| Crystal | Space group | System | Method | Remark | Result |
|---|---|---|---|---|---|
| dissociative electron ionisation of an isolated ZrOBr₂ molecule into ZrBr₂⁺, atomic oxygen and 2 outgoing electrons | - | - | PBE0-D3(BJ)//ωB97X-D3(BJ) | not checked against measurements | 0 K thermochemical limit for the reaction 14.51 eV |
| amorphous InZnO_x (In/Zn = 1/2) | - | Zn atom (neighbours O at 1.89, 1.93 and 1.97 Å; nearest metal Zn at 2.77 Å; 2.26 Å from the defect) at an O vacancy (charge +1; the missing O was bonded to 2 In and 2 Zn; nearest metals In at 2.0 Å, Zn at 2.3 Å, Zn at 2.5 Å, In at 2.7 Å and Zn at 3.2 Å) | LAK on r2SCAN geometries | not checked against measurements; a learned potential made the glass; it may ionize in a larger cell; the isotropic part lacks core polarization; this form is never the stable one in HSE06 | Fermi contact term a_iso for ⁶⁷Zn 86.0 MHz; smallest-magnitude principal value of the ⁶⁷Zn hyperfine tensor 77.0 MHz; ⁶⁷Zn hyperfine principal value (intermediate in magnitude) 80.0 MHz; ⁶⁷Zn HFC tensor principal value of greatest magnitude 101 MHz |
| gaseous Si(CH2tBu)F3 | - | name: trifluoro(neopentyl)silane | ωB97M-V without VV10//ωB97X-D3(BJ) | not checked against measurements | average static electronic dipole polarizability 12.5 Å^3 |
| P21/c HfO₂ with 12.5% of the cations replaced by Gd, charge-balanced by O vacancies at 3.12% site concentration | - | fully relaxed Hf₂₈Gd₄O₆₂ supercell, one special quasi-random structure | HSE06 on r2SCAN+rVV10 geometries | not checked against measurements | total energy difference with respect to the polar Pca2_1 polymorph -39.7 meV per formula unit |
| a single Rh adatom on Rh(111) with Ag in a quarter of its top layer | - | - | DFT (PBEsol) | functionals disagree on its spin; the added element's arrangement is assumed | nearest Rh neighbor distance at the minimum-energy binding site 2.46 Å; z_ad − z_top(clean) at the lowest-energy site 1.57 Å; atoms-in-molecules (AIM) charge at the lowest-energy site -0.01 e; size of the adatom's Hirshfeld spin moment at its lowest-energy binding site 0.00 Bohr magnetons |
| amorphous In-Ga-Zn oxide (In:Ga:Zn = 1:1:4) | - | Zn atom (bonded to 4 O; 2.85 Å from the defect) at an O vacancy holding one H (charge -1; as H on metal; the missing O was bonded to 1 In and 2 Zn; nearest metals Zn at 1.9 Å, Zn at 1.9 Å, In at 2.5 Å, Zn at 3.0 Å and Ga at 3.1 Å) | LAK on r2SCAN geometries | such values missed their lab check; a learned potential made the glass; metals trap two of the electrons, and in HSE06 such forms are almost never as stable as charge +1; includes a lasting rearrangement of the glass | C_Q(⁶⁷Zn) 18.1 MHz |
| SiH₂Cl₂ on bare θ-TaN(0001) with an Ta outermost layer | - | coverage 1.12 × 10¹⁴ cm⁻², molecular state | r2SCAN+rVV10 | the surface is metastable, as it has a lower form; at best metastable, as a reacted form is lower in r2SCAN+rVV10 | net Bader charge of the adsorbate -1.13 e; change in surface work function due to the adsorbate -0.04 eV |
| Cu(111) (clean surface) | - | ordered monolayer of the thiol C12H26S (R-SH → RS* + ½ H2, R = dodecyl), 1-molecule cell, 3.64 molecules/nm² | optB88-vdW on rev-vdW-DF2 geometries | not checked against measurements; without the metal adatoms that real thiolates bind | per-molecule reaction energy ΔE_r (from the uncoated surface and gaseous reactant, ΔE_r < 0 favorable) -2.45 eV |
| amorphous Al₂O₃ with a surface F coverage of 7.2 nm⁻² | - | etch step *AlF + HCl(g) → *AlF-Cl + H (on 1 O) (HCl splitting its H-Cl bond), at a site with one Al that starts bonded to F at 1.78, O at 1.80, O at 1.88, O at 1.88 and O at 1.88 Å, 1.11 nm² cell | HSE06-D3(BJ)//r2SCAN+rVV10 | a surface atom is also pulled from its site; one patch of a glass that a learned potential made; one site of one small amorphous model; the surface is metastable, as it has a lower form | calculated electronic band gap of the product-adsorbed thin slab, with surface states included 5.51 eV |
| the Zr vacancy on Al-terminated L12 Al3Zr(110) | - | ideal cut, lowest-energy termination | RPBE + transition-state theory with r2SCAN vibrations | the same calculation in r2SCAN missed its lab check on pure metals' adatoms; a lower path may exist | log10 of the defect diffusion coefficient along [001] in cm²/s at 300 °C -23.0; log10(δD_s / cm³ s⁻¹) at 100 °C along [001], stoichiometric crystal -58.4; log10(δD_s / cm³ s⁻¹) at 300 °C along [001], stoichiometric crystal -40.5; log10(δD_s / cm³ s⁻¹) at 400 °C along [001], stoichiometric crystal -35.5 |
| AlN | P63mc | ordered alloy with Y on 1 of 8 Al sites, wurtzite structure, neutral Al7YN8 cell of symmetry P3m1, in tension along [0001], other stresses relaxed | DFT (PBEsol) | - | true stress at 1% tensile strain 2.47 GPa; true stress at 2.5% tensile strain 6.35 GPa; true stress at 5% tensile strain 12.9 GPa; true stress at 7.5% tensile strain 19.2 GPa; true stress at 10% tensile strain 24.9 GPa; true stress at 12.5% tensile strain 29.2 GPa |
| tetragonal CuAl₂ | I4/mcm, No. 140 | freestanding 1.84-nm-thick (110)-oriented thin film, 17-atomic-layer slab with two Al-terminated surfaces, each cleaved 1.35 Å above the underlying Al layer | r2SCAN meta-GGA | this method missed its lab check on elements' work functions | Φ 4.50 eV |
| Ge(100)-(2×1), with one H on each dimer atom | - | reaction Ge-H* + SiMe3(NMe2) → Ge-NMe2* + SiHMe3 (SiMe3(NMe2) = (dimethylamino)trimethylsilane), 1.28 nm² cell, gas at 10 Pa | transition-state theory on ωB97M-V//r2SCAN+rVV10 | r2SCAN+rVV10 missed its lab check on sticking probabilities; with estimated vibrations | log10 of the site-normalized net reaction rate in s⁻¹ at 150 °C, with competing channels neglected -17.7; log10 of the site-normalized net reaction rate in s⁻¹ at 250 °C, with competing channels neglected -14.6; log10 of the site-normalized net reaction rate in s⁻¹ at 350 °C, with competing channels neglected -12.6; log10 of the site-normalized net reaction rate in s⁻¹ at 450 °C, with competing channels neglected -11.1 |
| adsorbate-free Co (0001) facet | - | Cl atom (bonded to 3 Co of the surface; one of 2 alike) of reacted AlCl3 (split into AlCl (on Co) and 2 × Cl (on Co)), at a coverage of 1.19/nm² | PBEsol ΔSCF on r2SCAN+rVV10 geometries | its lab check passed, but had no case like this; other products may be lower | Cl 2p3/2 binding energy (referenced to the Fermi level, calibrated to one measured line) 198.70 eV |
| amorphous form of InGaZnO₄ | - | O atom (bonded to 3 In and 1 Zn; 2.64 Å from the defect) at an O vacancy (charge 0; the missing O was bonded to 3 In and 1 Zn; nearest metals Zn at 1.6 Å, In at 2.0 Å, In at 2.3 Å, In at 2.5 Å and Zn at 3.0 Å) | r2SCAN meta-GGA | not checked against measurements; a learned potential made the glass; with the core hole its sign may differ | initial-state ΔBE(O 1s) vs. the O mean in the defect-free film 0.23 eV; initial-state O 1s core-level shift (CLS) from the same atom's binding energy in the pristine structure 0.14 eV |
| reaction NiCp(NO)* → Ni(cyclo[CCHCHCHCH])(NO)* + H* on Si-terminated NiSi2(111) | - | - | RPBE//rev-vdW-DF2 | this method puts whole depositions too far uphill | reaction energy for separately adsorbed reactants and products -0.13 eV |
| gas-phase dissociation CrO2H(OiPr)⁻ → CrO2(OiPr)⁻ + H | - | - | ωB97M-V//ωB97X-D3(BJ) | not checked against measurements; the double hybrid and the other functionals disagree | dissociation energy (T = 0 K) 2.28 eV |
| layer of (100)-oriented o-Hf₀.₅Zr₀.₅O₂ with an amorphous SiO₂ underlayer | - | O atom (bonded to 2 Si at 1.62 Å with an angle of 122°; 6.2 Å into the amorphous SiO2 from the interface) in a stack | r2SCAN ΔSCF on HSE06 geometries | atoms' shifts narrowly missed their lab check; one small model of the interface; the alloy is an ordered stand-in; includes this model's interface dipole | O 1s binding energy shift with respect to the average peak position within the orthorhombic Hf₀.₅Zr₀.₅O₂ 1.82 eV |
| AlMe3 adsorbed on bare InAs(110) | - | coverage 0.64 × 10¹⁴ cm⁻², molecular state | r2SCAN+rVV10 | this method missed its lab check | adsorption energy relative to ½ Al2Me6 -0.69 eV |
| baddeleyite-type HfO₂ | - | molybdenum interstitial (Moᵢ), spin magnetic moments of 2 and 1 μB in charge states +2 and +1, respectively, metastable in charge state +1 | r2SCAN meta-GGA | such energies were too low in their lab check | E_em for electron capture at q = +2 (vertical, if radiative) 0.99 eV; vertical optical transition energy for electron ionization at q = +1 2.67 eV |
| (Y,Ga):ZrO₂, tetragonal P42/nmc, 3.12% Y plus 3.12% Ga cation-site substitution with compensating vacancies on 1.56% of O sites | - | fully relaxed Zr₃₀YGaO₆₃ supercell, one special quasi-random structure | DFT (PBEsol) | not checked against measurements | shortest pseudocubic lattice parameter 5.073 Å; intermediate-length cell edge in the pseudocubic setting 5.077 Å; long-axis lattice parameter of the pseudocubic cell 5.165 Å |
| single Cu adatom on the Cu/Ta(110) surface alloy with 25% Cu in the top layer | - | - | r2SCAN+rVV10 | this method missed its lab check on metal adatoms; the added element's arrangement is assumed | adatom binding energy relative to the free atom (negative = bound) -3.926 eV |
| reaction Mo(N(CH3)2)* → Mo(CH3NCH2)* + H* on Si-terminated hexagonal MoSi2(10-11) | - | - | optB88-vdW//rev-vdW-DF2 | this method puts whole depositions too far uphill | reaction energy for separately adsorbed reactants and products 0.22 eV |
| borosilicate glass with four B to 15 Si (modelled as Si30B8O72) | - | one Ar atom, at one cell's lowest site, centred 3.57 Å from the nearest atom of the undisturbed glass, closest contact Ar to O 3.58 Å | r2SCAN+rVV10 | not checked against measurements; the glass is a bond-switching model | incorporation energy E_inc (free-gas reference, negative means bound) -0.29 eV; zero-point correction to the dissolution energy 0.01 eV |